Calculated properties

amorphous indium gallium oxide with an atomic In:Ga ratio of 1:1, In atom (neighbours O at 2.09, 2.21, 2.25, 2.33 and 2.35 Å; nearest metal Ga at 3.15 Å; 2.07 Å from the defect) with the most spin in its sphere at an O vacancy (charge +1; the missing O was bonded to 3 In; nearest metals In at 2.0 Å, In at 2.1 Å, In at 2.5 Å, Ga at 3.4 Å and In at 3.4 Å) by LAK on r2SCAN geometries (remark: a learned potential made the glass; this form is never the stable one in HSE06) -> spin-up minus spin-down s-electron count in the atomic PAW sphere 0.137 electrons, l = 1 projected spin population in the atom's PAW augmentation sphere 0.089 electrons, nd↑ − nd↓ in the atom's PAW sphere 0.001 electrons
gaseous Fe(chd)(CO)2, name: dicarbonyl(1,3-cyclohexadiene)iron by ωB97M-V without VV10//ωB97X-D3(BJ) (remark: not checked against measurements; a ground state's spin is unsure) -> static electronic polarizability (αxx + αyy + αzz)/3 18.3 Å^3
scission of chemisorbed W(OH) into adsorbed W and adsorbed OH on tetragonal WSi2(112) terminated by Si by rev-vdW-DF2 (remark: this method puts whole depositions too far uphill) -> reaction energy with each species adsorbed separately 0.59 eV
hexagonal GaN, F at an interstitial site, charge 0, spin 1/2, about Cs symmetry by r2SCAN on HSE06 geometries (remark: this charge is never the stable one) -> combined contribution of all fluorine atoms to the net spin magnetisation 0.08 electrons, combined contribution of all gallium atoms to the net spin magnetisation -0.01 electrons, combined contribution of all nitrogen atoms to the net spin magnetisation 0.94 electrons
AlNi (No. 221), free-standing (110) nanofilm (thickness 0.61 nm), 3 atomic layers, with 8.6 O atoms/nm² adsorbed in an ordered layer on the top face, 300 K, current along [1-10] by DFT-r2SCAN (remark: not checked against measurements) -> ballistic conductance per unit width 3.06 G₀/nm, ballistic Landauer conductance per cross-sectional area G/A 0.390 ×10¹⁵ S/m², ballistic conductance per area normalized to the bulk value 0.379, conductivity normalised by its bulk value at the same constant τ 0.213, ballistic conductance ratio G/G_clean (same crystallographic direction) 0.458
gas-phase dissociative electron attachment e⁻ + AsCl2(NHtBu) → AsCl2⁻ + NHtBu by ωB97M-V//ωB97X-D3(BJ) (remark: not checked against measurements; a ground state's spin is unsure) -> thermochemical threshold at 0 K 1.05 eV
third transition state in the aqueous oxidation of the Si-Ge bond of SiH(OH)2-GeH3 (a cluster model of SiGe) by H2O2, 3 further explicit waters, etchant at 1 mol/L, multistep oxidation; at this point: Ge-O forms, Si-Ge breaks, O-O breaks and H transfer by B3LYP-D4/C-PCM -> d(Si–Ge) for the bond to the leaving group 2.533 angstrom, imaginary frequency magnitude 494 1/cm
gas-phase reaction MoO2HF → MoO2 + HF by r2SCAN-D4//PBE0-D3(BJ) (remark: not checked against measurements) -> reaction enthalpy at 298 K 320.7 kJ/mol
sinoite (N2OSi2), Re at the Si position by DFT-HSE06 (remark: spin-orbit coupling matters here, and is left out; less sure for a partly filled d or f shell; a charge may not be stable; the carriers may be the host's own; the host's gap may be too narrow) -> E(3-/4-) - E_VBM 6.37 eV, E_CBM - E(3-/4-) 0.23 eV
polar orthorhombic (Pca21) Hf0.5Zr0.5O2 with Ni on 6.25% of the cation sites and compensating vacancies on 3.12% of the O sites, stress-free, one quasi-random Hf15Zr15Ni2O62 cell, single domain, axis 1 the long one and 3 along the polarization as counted from fluorite by r2SCAN+rVV10 (remark: not checked against measurements) -> elastic stiffness coefficient c44 (Voigt notation) 76 GPa, elastic stiffness coefficient c55 (Voigt notation) 78 GPa, elastic stiffness coefficient c66 (Voigt notation) 104 GPa
MoO(NH2)Cl* dissociation to MoO(NH2)* and Cl* on the Mo/N termination of β-Mo2N(001) by r2SCAN+rVV10//rev-vdW-DF2 (remark: this method puts whole depositions too far uphill) -> reaction energy with each species adsorbed separately -0.19 eV
reaction Ru(cod)(CO)3* + O* → Ru(cyclo[CCH2CH2CHCHCH2CH2CH])(CO)3* + OH* on Ru(0001), cod: 1,5-cyclooctadiene by rev-vdW-DF2 (remark: this method puts whole depositions too far uphill; a ligand is bound by another atom than usual) -> reaction energy with each species adsorbed separately 0.37 eV
diamond cubic Si (No. 227), complex formed by substitutional Pt and substitutional Al, charge 0, spin 1/2, about C1 symmetry, nucleus: Si with 1 Pt at 2.34 Å and 3 Si at 2.34 to 2.39 Å, 4.02 Å from the atom with the most spin by PBEsol on HSE06 geometries -> atomic spin population (Voronoi partitioning) 0.069 electrons
missing oxygen atom in amorphous In-Ga-Zn oxide with In, Ga and Zn in the atomic ratio 3:1:2, mean over samples by HSE06 (relaxed in HSE06) + transition-state theory with r2SCAN prefactors (remark: a learned potential made the glass; not checked against measurements) -> log D (base 10, D in cm²/s) at 100 °C with EF pinned at the CBM and trapping in the 0 charge state -20.8, log D (base 10, D in cm²/s) at 200 °C with EF pinned at the CBM and trapping in the 0 charge state -16.7, log D (base 10, D in cm²/s) at 300 °C with EF pinned at the CBM and trapping in the 0 charge state -13.9, log D (base 10, D in cm²/s) at 400 °C with EF pinned at the CBM and trapping in the 0 charge state -12.1
amorphous In-Ga-Zn oxide (In:Ga:Zn = 5:1:6), H atom (neighbours In at 1.85 Å (which has 4 O), Zn at 1.87 Å (4 O); nearest O at 2.67 and 2.73 Å) at an O vacancy holding one H (charge -1; as H on metal; the missing O was bonded to 1 In, 1 Ga and 2 Zn; nearest metals Zn at 2.0 Å, In at 2.1 Å, Zn at 2.3 Å, Ga at 2.4 Å and Zn at 2.9 Å) by DFT-r2SCAN (remark: such values missed their lab check, which had only other elements; a learned potential made the glass; it may ionize in a larger cell; metals trap two of the electrons, and in HSE06 such forms are almost never as stable as charge +1) -> ²H quadrupole coupling constant C_Q 0.036 MHz, asymmetry parameter η of the electric field gradient tensor 0.71
organosilicate glass (SiCOH) with CH2 as a quarter of its bridges (modelled as Si32C16O48H32), one HF molecule, at one cell's bottleneck, in a ring of 7 Si and 7 O atoms, centred 2.42 Å from the nearest atom of the undisturbed glass, closest contact H to O 1.59 Å by rev-vdW-DF2 on r2SCAN+rVV10 geometries (remark: not checked against measurements; the glass is a bond-switching model) -> Ea for permeation (highest transition state on the easiest route through the glass vs. the free gas) -0.10 eV, overall diffusion barrier along the optimal minimum-energy path (MEP) through the glass, referenced to the lowest-energy site 0.47 eV